DFT results

Crystal, Symmetry, Method, Result
MnVO3-I, -, r2SCAN+U, volumetric mass density 4.82 g/cc; decomposition energy (negative if stable) 12 meV atom⁻¹
Cs2CuO2, "P42/mbc, #135", DFT-r2SCAN, total magnetic moment per atom 0.00 μB per atom
K2CuBr2Cl2, Cmmm, "r2SCAN linear response, Monte Carlo", T_N (linear response) 32 K
orthorhombic CsPbBr3, "Pnma, #62", r2SCAN+rVV10, heat of formation -1.46 eV atom⁻¹